Task: estimate the r²SCAN+U+rVV10 result for CrOF (space group #31).
Answer: largest atomic magnetic moment 2.31 Bohr magnetons, magnetisation μ$_{0M}$ 0.00 T and energy by which FM order is favored over the best competing order -10 meV per magnetic atom

Q: What does r²SCAN give for Y$_{3}$Sc$_{2}$Ge$_{3}$ (space group #193) (remark: the magnetic order is undecided)?
A: The largest atomic magnetic moment is 0.15 Bohr magnetons, the magnetisation μ$_{0M}$ is 0.04 T, the absolute spin polarisation at the Fermi level is 19 % and the energy by which FM order is favored over the best competing order is 3 meV per magnetic atom.

Task: estimate the r²SCAN result for Ba2Zr3VF20 (space group P1) (remark: the magnetic order is undecided).
Answer: largest atomic magnetic moment 0.77 Bohr magnetons, magnetisation μ$_{0M}$ 0.03 T and energy by which FM order is favored over the best competing order 0.0 meV per magnetic atom

Task: estimate the r²SCAN result for Bi$_{12}$MnTa$_{3}$O$_{28}$ (space group #1) (remark: the magnetic order is undecided).
Answer: largest atomic magnetic moment 2.50 Bohr magnetons, magnetisation μ$_{0M}$ 0.04 T and energy by which FM order is favored over the best competing order 0.0 meV per magnetic atom

Q: What does r²SCAN give for Ba$_{3}$NbO$_{6}$ (space group #1) (remark: the magnetic order is undecided)?
A: The largest atomic magnetic moment is 0.53 Bohr magnetons, the magnetisation μ$_{0M}$ is 0.07 T and the energy by which FM order is favored over the best competing order is 0.0 meV per magnetic atom.

Task: estimate the r²SCAN result for La4CoBr5 (space group C2/m).
Answer: largest atomic magnetic moment 0.95 Bohr magnetons, magnetisation μ$_{0M}$ 0.00 T, absolute spin polarisation at the Fermi level 0.00 % and energy by which FM order is favored over the best competing order -168 meV per magnetic atom

Task: estimate the r²SCAN result for GdMnO$_{4}$ (space group #141).
Answer: largest atomic magnetic moment 6.88 Bohr magnetons, magnetisation μ$_{0M}$ 0.00 T and energy by which FM order is favored over the best competing order -7 meV per magnetic atom

Q: What does r²SCAN+U give for Ca2NiCoSi4O12 (space group C2)?
A: The largest atomic magnetic moment is 2.63 Bohr magnetons, the magnetisation μ$_{0M}$ is 0.00 T and the energy by which FM order is favored over the best competing order is -2 meV per magnetic atom.

Q: What does r²SCAN+U give for Sc$_{11}$RhW$_{12}$O$_{48}$ (space group #10)?
A: The largest atomic magnetic moment is 0.45 Bohr magnetons, the magnetisation μ$_{0M}$ is 0.00 T and the energy by which FM order is favored over the best competing order is -3 meV per magnetic atom.

Task: estimate the r²SCAN+rVV10 result for Cu16Cd7NiSn8Te16S16 (space group Fmm2) (remark: the magnetic order is undecided).
Answer: largest atomic magnetic moment 1.16 Bohr magnetons, magnetisation μ$_{0M}$ 0.00 T, absolute spin polarisation at the Fermi level 0.00 % and energy by which FM order is favored over the best competing order -2 meV per magnetic atom

Q: What does r²SCAN give for Ti$_{2}$Sn$_{3}$ (space group #69) (remark: the magnetic order is undecided)?
A: The largest atomic magnetic moment is 0.17 Bohr magnetons, the magnetisation μ$_{0M}$ is 0.00 T, the absolute spin polarisation at the Fermi level is 5 % and the energy by which FM order is favored over the best competing order is 0.0 meV per magnetic atom.

Q: What does r²SCAN give for double perovskite Y$_{2}$CoMnO$_{6}$?
A: The largest atomic magnetic moment is 2.57 Bohr magnetons and the magnetisation μ$_{0M}$ is 0.00 T.